Within HSE06, BaCaTe4 (P4/nbm, no. 125) is found to have a lattice constant a of 7.015 Å, a lattice constant c of 8.539 Å, a density of 5.435 g/cm³, a mean distance to the nearest neighbour of 3.001 Å and a shortest distance between two atoms of 2.775 Å.

Within HSE06, a Nb-for-Hf substitution (6-fold site) in Ca4Hf4O11 (Pm, no. 6) (1/8 substitution) is found to have a lattice constant a of 5.585 Å, a lattice constant b of 7.968 Å, a lattice constant c of 5.704 Å, a mean distance from the doped site to its 6 nearest neighbours of 2.055 Å and a change in volume per atom of -0.530 %.

A Zr-for-Nb substitution in Sr2NbO4 (I4/mmm, no. 139) (1/5 substitution) was studied in r2SCAN, where its lattice constant a equals 4.039 Å, its lattice constant c equals 12.67 Å, its mean distance from the doped site to its 6 nearest neighbours equals 2.074 Å and its change in volume per atom equals 1.196 %.

A Li-for-Cu substitution in 2H delafossite copper aluminum oxide (1/8 substitution) was studied in r2SCAN, where its lattice constant a equals 2.850 Å, its lattice constant c equals 11.26 Å, its mean distance from the doped site to its 2 nearest neighbours equals 1.847 Å and its change in volume per atom equals -0.023 %.

Within r2SCAN, a C-for-P substitution (next to 3 Al and 1 Ga) in Ga5Al3N6P2 (Cm, no. 8) (1/4 substitution) is found to have a lattice constant a of 12.33 Å, a lattice constant b of 3.241 Å, a lattice constant c of 11.46 Å, a mean distance from the doped site to its 4 nearest neighbours of 1.944 Å and a change in volume per atom of -3.965 %.

Within r2SCAN, Ru2RhCo2Al5 (P1, no. 1) is found to have a lattice constant a of 2.947 Å, a lattice constant b of 6.510 Å and a lattice constant c of 6.525 Å.

Within r2SCAN, a Sn-for-Hf substitution in HfTa5N6 (P-3m1, no. 164) (1/4 substitution) is found to have a lattice constant a of 2.938 Å, a lattice constant c of 17.80 Å, a mean distance from the doped site to its 6 nearest neighbours of 2.513 Å and a change in volume per atom of 1.471 %.

Within r2SCAN, CaYSe2 (R-3m, no. 166) is found to have a lattice constant a of 4.095 Å and a lattice constant c of 20.44 Å.

Within r2SCAN, MgInBi (F-43m, no. 216) is found to have a lattice constant a of 7.057 Å.

A Si-for-Sn substitution in wurtz-stannite Ag2CdSnS4 (1/4 substitution) was studied in r2SCAN, where its lattice constant a equals 7.950 Å, its lattice constant b equals 7.168 Å, its lattice constant c equals 6.733 Å, its mean distance from the doped site to its 4 nearest neighbours equals 2.146 Å and its change in volume per atom equals -2.488 %.

Within r2SCAN, Ta2Ir2Au (P4/mbm, no. 127) is found to have a lattice constant a of 7.604 Å and a lattice constant c of 2.922 Å.

A Ta-for-Ti substitution in TiAu (P4/mmm, no. 123) (1/16 substitution) was studied in r2SCAN, where its lattice constant a equals 2.894 Å, its lattice constant c equals 3.998 Å, its mean distance from the doped site to its 12 nearest neighbours equals 2.871 Å and its change in volume per atom equals 0.155 %.